With r2SCAN+rVV10, we obtain for SiH3(NMe2) adsorbed on hydroxylated monoclinic ZrO2(-111), with 4.5 bridging OH per nm² (coverage 0.75 per nm², intact) (remark: a bond of the surface opens) a shortest N(adsorbate)-Zr(surface) bond length of 2.49 Å, a shortest H(adsorbate)-Zr(surface) bond length of 2.02 Å, a shortest Si(adsorbate)-O(surface) bond length of 1.79 Å, a largest adsorption-induced change in Si-H bond length of 0.209 Å, a largest adsorption-induced change in Si-N bond length of 0.152 Å and a largest adsorption-induced change in C-N bond length of 0.022 Å.

Calculations on the gas-phase reaction GeCl₂(OH)⁻ → GeCl₂⁻ + OH with ωB97M-V//ωB97X-D3(BJ) (remark: not checked against measurements) yield a 0 K dissociation energy of 4.28 eV.

Calculations on a surface Hf atom (bonded to 6 O, and to S of the adsorbate; 1.8 Å below the adsorbate-free surface's top heavy atom) beside intact adsorbed EtSH on monoclinic HfO₂(1̄11) hydroxylated to 2.3 bridged and 2.3 terminal OH groups/nm² (areal coverage of 0.76 per square nanometer) with HSE06 ΔSCF on r2SCAN+rVV10 geometries (remark: its lab check passed, but had no case like this; less sure for a transition metal in a compound) yield a XPS chemical shift of Hf 4f7/2 from the substrate component of 0.12 eV.

With BEEF-vdW on rescaled rev-vdW-DF2 geometries, we obtain for Al/Co-terminated CoAl(110) with one outermost Al atom replaced by In (remark: the same calculation in rev-vdW-DF2 missed its lab check on pure metals) an In-on-Al defect formation energy E_f (chemical potentials: gas-phase InH₃ − 3/2 H₂ for In, elemental solid for Al) of -1.51 eV and a segregation energy E_seg with respect to the same type of site at a depth of 4.1 Å (negative if this site is favoured) of -1.77 eV.

With RPBE on r2SCAN geometries, we obtain for Pd on Al's site at the antiphase boundary on (110) in NiAl [Pm-3m] (with a shift of 1/2[1-11], after sliding sideways from the ideal structure) (remark: not checked against measurements; the reference site may not be converged) a segregation energy at the site closest to the fault plane (negative = bound) of -0.224 eV.

Calculations on the Cu_Si defect in orthorhombic Si₂Zr [Cmcm] (Si (4c), 1NN: Si, 2.60 Å) with RPBE + defect scattering theory (remark: not checked against measurements) yield a Tr(Δρ_0)/(3c) (c → 0) of 20.6 μΩ cm per at.%.

Calculations on the reaction Ge-H* + AsH3 → Ge-AsH2* + H2 on hydrogen-passivated Si₀.₅Ge₀.₅(100)-(2×1) surface with a single H on every dimer atom (1.22 nm² supercell, gas pressure 10 Pa) with transition-state theory on ωB97M-V//r2SCAN+rVV10 (remark: r2SCAN+rVV10 missed its lab check on sticking probabilities; one random arrangement of the alloy; with estimated vibrations) yield an Arrhenius activation energy of the reaction from the adsorbed state at 250 °C of 2.35 eV, a base-10 logarithm of the unimolecular rate constant from the adsorbed state in s⁻¹ at 250 °C of -10.5, a log10 of the backward rate constant (s⁻¹) at 250 °C of -10.2 and a log10 of the reaction probability at 250 °C of -23.1.

With RPBE on r2SCAN geometries, we obtain for the O PKA in O₂Si (α-quartz type, PKA coordinated by 2 Si, 180-atom supercell, 0 K, recoil direction [0.45 0.55 -1 -0.62], 48° from the direction to a bonded neighbor, impact parameter 0.6 Å with the O atom 4.5 Å ahead, PKA energy 22.6 eV, single trajectory) (remark: not checked against measurements) an E_stored (relaxed defect configuration) of 7.34 eV.